Computed values

gas-phase reaction Sn(tfac)2 → Sn(tfac) + tfac, tfac: trifluoroacetylacetonato | PBE0-D3(BJ) (remark: not checked against measurements) | BDE at 298 K: 355.7 kJ mol⁻¹ | ΔS of reaction at T = 298 K and p = 1 bar: 227 J/(mol K)
AlN (P6$_{3}$mc), ordered Ca-for-Al substitution (1 per 8 Al sites), wurtzite structure, neutral Al7CaN8 cell of symmetry Cm, in tension along [0001], other stresses relaxed | r2SCAN meta-GGA (remark: the cell distorts with no load, and only one orientation of that was followed) | Al-N bond length (most elongated bond of this type) under a tensile strain of 11.7%: 2.300 Å | Al-N bond length (most elongated bond of this type) under a tensile strain of 12.2%: 2.361 Å | Al-N bond length (most elongated bond of this type) under a tensile strain of 12.5%: 2.392 Å | Al-N bond length (most elongated bond of this type) under a tensile strain of 12.8%: 2.501 Å
W(C2H5)Cl4 adsorbed on W(110) | rev-vdW-DF2 (remark: this method missed its lab check; some starts fell apart, so it may be short-lived) | formation energy taking W(s), CH$_{4}$(g), HCl(g) and H$_{2}$(g) as the reference states: -4.24 eV
Si-doped GaN (P63mc, 1.39% of N sites substituted, 6.1×10²⁰ cm⁻³), periodic charge-neutral doping, pristine r2SCAN lattice constants, SOC not included | TASK on r2SCAN geometries (remark: not checked against measurements; one dopant per cell can't show mixed charge states) | number of free carriers per dopant atom in the host bands: 0.00
Cl–Cl pair (neutral atoms, isolated), zero of energy at infinitely separated atoms, lowest electronic state obtained | scalar-relativistic Hartree-Fock (remark: not checked against measurements) | interaction energy ΔE$_{int}$ at 0.15 Å: 10267.9 eV | interaction energy ΔE$_{int}$ at 0.2 Å: 5899.9 eV | interaction energy ΔE$_{int}$ at 0.25 Å: 3734.2 eV | interaction energy ΔE$_{int}$ at 0.3 Å: 2573.6 eV | interaction energy ΔE$_{int}$ at 0.35 Å: 1831.6 eV | interaction energy ΔE$_{int}$ at 0.4 Å: 1298.0 eV
the reactant complex of the gas-phase reaction MoOF4 + Si(OCH3)(OSiH3)3 → MoO(CH3O)F3 + SiF(OSiH3)3, singlet; second reactant: a molecular model of a methoxy group; surface modeled: silica | PW6B95-D3(BJ)//ωB97X-D3(BJ) (remark: not checked against measurements) | H(298 K) − ΣH(free reactants, 298 K): -78.9 kJ mol⁻¹
reaction Al(N(CH3)2)2(Cp)* → Al(N(CH3)2)2* + (Cp)* on Al-terminated Al3Ta(110) | harmonic transition-state theory on rev-vdW-DF2 (remark: this method missed its lab check on barriers; the barrier may be too low, as DFT didn't follow the whole path) | log10 of the forward rate constant in s⁻¹ at 200 °C: 1.9 | log10 of the forward rate constant in s⁻¹ at 300 °C: 3.9 | log10 of the forward rate constant in s⁻¹ at 400 °C: 5.2 | log10 of the site-normalized backward rate constant in s⁻¹ at unit coverages, 300 °C: 2.8 | log10 of the fraction of gas-phase collisions with the surface that lead to reaction at 300 °C: 0.0
gas-phase reaction RuO4 + HOSiH2OSiH2OH → RuO3(OSiH2OSiH2OH)(OH), second reactant: a molecular model of a pair of neighbouring silanols; surface modeled: silica | transition-state theory with Eckart tunneling on r2SCAN-D4//ωB97X-D3(BJ) (remark: not checked against measurements; a proton relay through the neighboring OH wasn't searched, and can be far lower) | decadic logarithm of the reaction rate constant in cm³ per molecule per second at 100 °C in the high-pressure limit: -27.8 | decadic logarithm of the reaction rate constant in cm³ per molecule per second at 200 °C in the high-pressure limit: -25.2 | decadic logarithm of the reaction rate constant in cm³ per molecule per second at 300 °C in the high-pressure limit: -23.4 | decadic logarithm of the reaction rate constant in cm³ per molecule per second at 400 °C in the high-pressure limit: -22.2
zinc-blende InP (F$\bar{4}$3m), niobium dopant on an indium site ($\mathrm{Nb_{In}}$), neutral defect with 2 unpaired electrons, concentration 1 × 10²⁰ cm⁻³ | PBEsol (partly with r2SCAN force constants) + T-matrix and Boltzmann transport (remark: the same calculation in r2SCAN missed its lab check; leaves out scattering by the defect's spin or reorientation; from a small supercell, whose images affect the defect strongly) | κ$_{ph}$ at 300 K for a 20 nm phonon-boundary scattering length: 3.89 W m⁻¹ K⁻¹ | κ$_{ph}$ at 300 K for a 100 nm phonon-boundary scattering length: 8.77 W m⁻¹ K⁻¹ | κ$_{ph}$ at 300 K for a 1000 nm phonon-boundary scattering length: 18.2 W m⁻¹ K⁻¹
gas-phase dissociative ionization e⁻ + ZnMe(CF3) → Zn(CF3) + CH3⁺ + 2 e⁻ | ωB97M-V//ωB97X-D3(BJ) (remark: not checked against measurements) | reaction threshold energy from thermochemistry at 0 K: 12.93 eV
amorphous 3:2:1 indium-gallium-zinc oxide, In atom (with a share of the trapped electrons; neighbours O at 2.10, 2.13, 2.35 and 2.41 Å; nearest metal In at 2.89 Å; 2.85 Å from the defect) at interstitial H (charge -1; as a hydroxyl; nearest metals Zn at 2.3 Å, In at 2.5 Å, Ga at 2.6 Å, In at 2.8 Å and In at 3.4 Å) | r2SCAN meta-GGA (remark: a learned potential made the glass; it may ionize in a larger cell; metals trap two of the electrons, and in HSE06 such forms are almost never as stable as charge +1) | additional s electron count in the atom's sphere compared with its defect-free value: 0.15
electron-impact dissociative attachment of CuH$_{2}$ gas forming CuH and H⁻ | CCSD(T)//ωB97X-D3(BJ) (remark: not checked against measurements) | reaction threshold energy from thermochemistry at 0 K: 0.49 eV
ZrO$_{2}$ (polar orthorhombic Pca2₁) doped with Zn on 3.12% of the cation sublattice and charge-balanced by vacancies on 1.56% of O sites, zero stress, single Zr$_{31}$ZnO$_{63}$ SQS cell, homogeneous polarization switching with polar and spacer layers interchanged | r2SCAN meta-GGA (remark: not checked against measurements) | ferroelectric switching barrier: 36.4 meV per formula unit | energy of the switched state relative to the initial state, with the dopant sites unchanged: 18.1 meV per formula unit | switched charge density along c divided by two (P$_{s}$): 47.3 μC/cm2
clean (001)-oriented C54 TiSi$_{2}$ surface, surface Ti atom (bonded to 7 Si, and to Cl of the adsorbate; 0.1 Å above the adsorbate-free surface's top heavy atom) beside reacted AlMe2Cl (inserted into a surface bond), surface coverage 0.64 nm⁻² | r2SCAN+rVV10 (remark: the thin slab distorts; the surface is metastable, as it has a lower form; other products may be lower) | length of the shortest titanium–silicon bond: 2.55 Å | longest Ti–Si bond length: 2.83 Å | r(Ti_surf–Cl_ads): 2.47 Å
amorphous indium zinc oxide with an atomic In:Zn ratio of 1:2, Zn atom (neighbours O at 1.92, 1.97 and 2.00 Å; H at 1.75 Å; nearest metal In at 2.78 Å; 1.75 Å from the defect) at an O vacancy holding one H (charge +1; as H on metal; the missing O was bonded to 2 In and 2 Zn; nearest metals Zn at 2.0 Å, Zn at 2.1 Å, In at 2.1 Å, In at 2.4 Å and Zn at 3.4 Å) | LAK ΔSCF on r2SCAN geometries (remark: not checked against measurements; a learned potential made the glass; without the cell's charged background, about 0.2 eV higher per unit of positive charge) | zinc 2p core-level binding energy minus its mean value in the film without defects: 0.49 eV
the gas-phase ligand exchange MoOCl4 + Al(CH3)3 → MoO(CH3)Cl3 + Al(CH3)2Cl | transition-state theory with Eckart tunneling on PW6B95-D3(BJ)//ωB97X-D3(BJ) (remark: not checked against measurements; overstated, as the saddle lies below the reactants) | decadic logarithm of the reaction rate constant in cm³ per molecule per second at 100 °C in the high-pressure limit: -10.2 | decadic logarithm of the reaction rate constant in cm³ per molecule per second at 200 °C in the high-pressure limit: -11.2 | decadic logarithm of the reaction rate constant in cm³ per molecule per second at 300 °C in the high-pressure limit: -11.9 | decadic logarithm of the reaction rate constant in cm³ per molecule per second at 400 °C in the high-pressure limit: -12.4